First-principles data

| formula | case | functional | remark | result |
|---|---|---|---|---|
| Si atom inserted into amorphous Ni50Ta50 | relaxed from the largest voids, mean over sites | RPBE on r²SCAN geometries | not checked against measurements; a learned potential made the glass; other atoms move most in some hops | solution energy at the easiest hop's saddle (against bulk Si) 0.39 eV |
| Nb atom inserted into amorphous NbN | relaxed from the largest voids, mean over sites | RPBE on r²SCAN geometries | the same calculation in r2SCAN missed its lab check; a learned potential made the glass; an estimate, as the glass settled further at some sites; the glass settled further at some sites; other atoms move most in some hops; single hops understate the barrier to diffusion | solution energy at the easiest hop's saddle (against bulk Nb) 1.99 eV |
| Mg atom inserted into amorphous W2N | relaxed from the largest voids, mean over sites | DFT-r2SCAN | this method missed its lab check; a learned potential made the glass; the glass settled further at some sites; an estimate, as the glass settled further at some sites; single hops understate the barrier to diffusion | solution energy at the easiest hop's saddle (against bulk Mg) 1.56 eV |
| Re atom inserted into amorphous Ru46W28N26 | relaxed from the largest voids, mean over sites | RPBE on r²SCAN geometries | the same calculation in r2SCAN missed its lab check; a learned potential made the glass; an estimate, as the glass settled further at some sites; single hops understate the barrier to diffusion | solution energy at the easiest hop's saddle (against bulk Re) 2.50 eV |
| an extra Ta atom in amorphous TiN | relaxed from the largest voids, mean over sites | RPBE on r²SCAN geometries | the same calculation in r2SCAN missed its lab check; a learned potential made the glass; a lower path may be missing; an estimate, as the glass settled further at some sites; single hops understate the barrier to diffusion | solution energy at the easiest hop's saddle (against bulk Ta) 2.12 eV |